Computed values

compound & symmetry & case & expt. & method & remark & electron effective mass m* [mₑ] \\
\hline
tetragonal Sr$_{2}$ZrTiO$_{6}$ & #87 & - & - & PBE & doubtful & 0.77 \\
Ba2AlNbO6 & Fm-3m & - & - & r2SCAN+rVV10 & doubtful & 1.05 \\
In2AlN3 & R3 & - & - & LDA & - & 0.10 \\
tetragonal AlNbO$_{4}$ & #115 & constrained to the ScNbO$_{4}$ lattice & - & r2SCAN & doubtful & 0.72 \\
tetragonal Zr$_{3}$GeO$_{8}$ & #115 & - & - & PBEsol & - & 0.35 \\
trigonal LaYIn$_{2}$O$_{6}$ & #156 & at 6 GPa & - & mBJ & - & 0.48 \\
anti-Ruddlesden-Popper Ca$_{4}$Sb$_{2}$O & #139 & - & - & PBEsol & - & 0.20 \\
orthorhombic PbHg$_{4}$S$_{5}$ & #44 & -1% equibiaxial strain in (100) & - & PBE & - & 0.54 \\
monoclinic MgSnZn$_{2}$O$_{4}$ & #8 & uniaxial strain ∥ [001]: +1.5% & - & rev-vdW-DF2 & - & 0.24 \\
monoclinic SnSiO$_{4}$ & #7 & +2% equibiaxial strain in (001) & - & r2SCAN & - & 0.61 \\
tetragonal BaSrZr$_{2}$O$_{6}$ & #123 & +3.6% biaxial (001) strain at constant perpendicular cell length & - & LDA & - & 0.50 \\
InGa2Al2N5 & R3m & - & - & r2SCAN & - & 0.21 \\
Sn4Se5S3 & Cm & +2% biaxial strain in the (010) plane & - & LAK & - & 0.37 \\
tetragonal Sc$_{2}$TaBiO$_{8}$ & #82 & constrained to the Sc$_{2}$TaNbO$_{8}$ lattice & - & vdW-DF2 & - & 1.45 \\
trigonal In$_{2}$Ga$_{2}$SSe$_{3}$ & #156 & +2% biaxial (0001) strain at constant perpendicular cell length & - & r2SCAN+D3(BJ) & - & 0.15 \\
InGaAl2O6 & R3 & - & - & PBE & - & 0.28 \\
rhombohedral Sb$_{2}$Te$_{2}$S & #160 & - & - & LDA & doubtful & 0.14 \\
cubic perovskite CsCaBr3 & Pm-3m & - & - & PBEsol & - & 0.33 \\
In2GaAlO6 & P-6m2 & - & - & PBEsol & - & 0.23 \\
TaNbO5 & Pmm2 & - & - & PBEsol & - & 0.61 \\
trigonal Mg$_{2}$HgZn$_{3}$Te$_{6}$ & #156 & - & - & LDA & - & 0.07 \\
ordered Ba0.5Ca0.5HfO3 & P4/mmm & at the lattice parameters of BaSrHf2O6 & - & r2SCAN & - & 0.50 \\
orthorhombic MgGeN$_{2}$ & #33 & -2% equibiaxial strain in (001) & - & r2SCAN+rVV10 & - & 0.27 \\
SiP & - & sheet, +1% biaxial strain in its plane & - & PBEsol & - & 0.26 \\
SrLa2TiO6 & R32 & - & - & BLYP & - & 1.17 \\
rhombohedral Li$_{2}$HfWO$_{6}$ & #146 & constrained to the Li$_{2}$TiWO$_{6}$ lattice & - & PBE & doubtful & 1.57 \\
zinc-blende InP & F-43m & - & electron mass 0.077 m_e (conductivity) & rSCAN & - & 0.07 \\
rhombohedral SnSi$_{4}$C$_{5}$ & #160 & +1% equibiaxial strain in (10$\bar{1}$0) & - & GFN1-xTB (tight binding) & doubtful & 0.47 \\
trigonal In$_{3}$Al$_{3}$PAs$_{5}$ & #156 & - & - & PBE+D3 & - & 0.06 \\
wurtzite MgTe & - & +1% equibiaxial strain in (0001) & - & PBE & - & 0.17 \\
rhombohedral Sc$_{3}$In$_{2}$N$_{5}$ & #166 & - & - & PBEsol & - & 0.59 \\
rhombohedral Mg$_{4}$CdS$_{5}$ & #160 & constrained to the Mg$_{4}$CdSe$_{5}$ lattice & - & PBE+D3(BJ) & - & 0.23 \\